r²SCAN predicts that neutral Al on the Ti site (Al_Ti) in HfTiAl₂ (P4/mmm) (32-atom cell) has a mean radial displacement of the defect's first coordination shell (positive outward) of -0.006 Å and a maximum atomic displacement in the host lattice of 0.076 Å.
r²SCAN predicts that a neutral Ti vacancy in Ti2Ir2Sn (P4/mbm) (30-atom cell) has a mean radial displacement of the defect's first coordination shell (positive outward) of -0.033 Å and a maximum atomic displacement in the host lattice of 0.091 Å.